When near-interface Hf_In in an a-HfO₂/a-In₂O₃ stack (3.0 Å into the amorphous In2O3 from interface 1, at a site bonded to 6 O) is calculated with TASK (remark: one site in one model; the glass itself may hold the carrier; includes a wider rearrangement of the stack; involves a charge at which the stack's own anions bond to each other; not converged with the cell's size), the (+3/+1) charge transition level above the VBM of amorphous In₂O₃ is 0.18 eV.